Calculated properties

Ti4MnSb2 [I4/mcm] | r2SCAN | elastic shear modulus 58.7 GPa | modulus of elasticity 143 GPa | Poisson's ratio 0.22 | ρ_calc 6.08 g/cc | bulk modulus under hydrostatic loading 83.6 GPa | A^U 0.07